crystal & symmetry & functional & remark & result \\
\hline
EuPt$_5$H$_3$ & P6mm & r²SCAN & the magnetic order is undecided & maximum local magnetic moment 6.70 μ_B; spontaneous magnetization 0.00 T; absolute DOS spin polarization at E$_F$ 0.0 %; lowest energy among non-FM spin configurations, referenced to FM -3 meV per magnetic atom \\
SrNiO2 & Cmcm & PBE & - & maximum local magnetic moment 0.41 μ_B; spontaneous magnetization 0.10 T; absolute DOS spin polarization at E$_F$ 43 %; lowest energy among non-FM spin configurations, referenced to FM 0.0 meV per magnetic atom \\
HgGa$_2$CrCl$_8$ & P$\bar{4}$ & r2SCAN+U & - & maximum local magnetic moment 3.37 μ_B; spontaneous magnetization 0.00 T; lowest energy among non-FM spin configurations, referenced to FM -65 meV per magnetic atom \\
CrWO$_4$ & C2/m & r2SCAN+U & - & maximum local magnetic moment 2.39 μ_B; spontaneous magnetization 0.00 T; lowest energy among non-FM spin configurations, referenced to FM -21 meV per magnetic atom \\